Computed values

[PET-OMat-S (machine-learned potential)] TaIr2Al5 [I4/mmm, #139]: V/N = 15.1 Å³/atom
[HISS] C3H3BrN2O3 [P2_1/m, #11], -0.5% (001) biaxial strain: calculated lowest direct band-gap energy E_dir = 4.667 eV
[HSE06 hybrid DFT] FeSnPb [Ima2]: net magnetic moment μ = 0.89 μB per atom
[r2SCAN meta-GGA] LuNiC2 [P4/nmm, #129], in the ScNiC2 lattice: bulk modulus K = 252 GPa
[r2SCAN meta-GGA] Ta2Ni3 [P4/nmm, #129], -0.5% (001) biaxial strain: density of states within about 0.2 eV of the Fermi energy = 0.436 states/eV per atom, E_strain = 0.858 meV atom⁻¹, mean in-plane stress (negative in compression) = -1.917 GPa
[TM] NbTaCo10 [P312], at 1.5 GPa: density of states within about 0.4 eV of the Fermi energy = 1.185 states/eV per atom, spin polarization P close to the Fermi level = -46.68 %, maximum local spin moment = 1.349 μ_B
[r2SCAN+D3(BJ)] Al4N2PAs [Pmm2, #25]: median energy of optical excitations = 4.812 eV
[SevenNet-l3i5 (machine-learned potential)] Y6ScGaN8 [P2/m, #10]: bulk modulus K = 165 GPa